formula	system	theory	remark	result
additional F atom in a-Ru70Ta30	averaged over structural models, ZPE neglected	r2SCAN	not checked against measurements; the glass itself settled at a site, which makes this unsure; a most stable site has a host atom moved to another place, and a lower one may have been missed; a learned potential made the glass	solution energy Es per dissolved atom at the energetically preferred site, from F2 gas -1.98 eV
additional Br atom in a-Ti35Si22N43	single cell, lowest-energy site, Ti neighbors at 2.52, 2.63, 2.69 and 2.71 Å, no ZPE	PBEsol on rescaled r²SCAN geometries	not checked against measurements; a site's energy may be too low, if the glass itself settled; a most stable site has a host atom moved to another place, and a lower one may have been missed; a learned potential made the glass	solution energy Es per dissolved atom at the energetically preferred site, from Br2 gas -0.60 eV
additional C atom in a-W4N	in one cell, at the most stable site, with nearby atoms W 2.09, W 2.17, W 2.18, W 2.28, W 2.33, W 2.37, W 2.43 Å away, without zero-point energy	PBEsol on rescaled r²SCAN geometries	not checked against measurements; a cell of the glass isn't fully settled; a learned potential made the glass	solution energy at the most stable site per atom, relative to diamond -0.87 eV
additional B atom in a-TaN	single cell, lowest-energy configuration, local environment Ta (2.20, 2.28, 2.28, 2.32, 2.36, 2.41 Å), no ZPE	RPBE on rescaled r²SCAN geometries	not checked against measurements; a most stable site has a host atom moved to another place, and a lower one may have been missed; a learned potential made the glass	ΔE_sol per atom at the most stable site, referenced to α-B (rhombohedral) -0.49 eV
additional Ar atom in a-WSi2	in one cell, at the most stable site, with nearby atoms W 2.51, Si 2.82, Si 2.87 Å away, without zero-point energy	RPBE on rescaled r²SCAN geometries	not checked against measurements; a site's energy may be too low, if the glass itself settled; a cell of the glass isn't fully settled; a most stable site has a host atom moved to another place, and a lower one may have been missed; a learned potential made the glass	E_sol at the most favorable site per atom, from gaseous Ar 5.44 eV
an extra He atom in amorphous Ta2N	in one cell, at the most stable site, with nearby atoms Ta 1.98, N 2.37, Ta 2.50 Å away, without zero-point energy	PBEsol on rescaled r²SCAN geometries	not checked against measurements; a most stable site has a host atom moved to another place, and a lower one may have been missed; a learned potential made the glass	E_sol at the most favorable site per atom, from gaseous He 1.35 eV
an extra B atom in amorphous TiSi	in one cell, at the most stable site, with nearby atoms Si 2.11, Si 2.15, Si 2.19, Ti 2.30, Ti 2.32, Si 2.37, Ti 2.39, Ti 2.47, Ti 2.77 Å away, without zero-point energy	RPBE on rescaled r²SCAN geometries	not checked against measurements; a learned potential made the glass	ΔE_sol per atom at the most stable site, referenced to α-B (rhombohedral) -0.69 eV
additional C atom in a-Ta50C25N25	averaged over structural models, ZPE neglected	PBEsol on rescaled r²SCAN geometries	not checked against measurements; a most stable site has a host atom moved to another place, and a lower one may have been missed; a learned potential made the glass	solution energy at the most stable site per atom, relative to diamond -0.36 eV
additional S atom in a-Ta36Si14N50	in one cell, at the most stable site, with nearby atoms Ta 2.42, Ta 2.44, Ta 2.47, Ta 2.51, N 2.72, N 2.75, Si 2.76 Å away, without zero-point energy	PBEsol on rescaled r²SCAN geometries	not checked against measurements; a cell of the glass isn't fully settled; a most stable site has a host atom moved to another place, and a lower one may have been missed; a learned potential made the glass	dissolution energy per atom from gaseous triplet S2 at the most stable site -1.56 eV
additional C atom in a-MoN	one amorphous cell, energetically most favourable site, Mo 2.02 Å, Mo 2.07 Å, Mo 2.07 Å, Mo 2.12 Å, Mo 2.16 Å nearby, zero-point energy excluded	r2SCAN	not checked against measurements; a most stable site has a host atom moved to another place, and a lower one may have been missed; a learned potential made the glass	solution energy at the most stable site per atom, relative to diamond 0.04 eV
an extra Cl atom in amorphous Ti37Al27C36	mean over cells, without zero-point energy	r2SCAN	not checked against measurements; a site's energy may be too low, if the glass itself settled; a most stable site has a host atom moved to another place, and a lower one may have been missed; the glass itself settled at a site, which makes this unsure; a learned potential made the glass	solution energy Es per dissolved atom at the energetically preferred site, from Cl2 gas -0.95 eV
an extra S atom in amorphous WSi2	in one cell, at the most stable site, with nearby atoms W 2.34, W 2.40, W 2.40, Si 2.41 Å away, without zero-point energy	RPBE on rescaled r²SCAN geometries	not checked against measurements; a most stable site has a host atom moved to another place, and a lower one may have been missed; a learned potential made the glass	dissolution energy per atom from gaseous triplet S2 at the most stable site -0.63 eV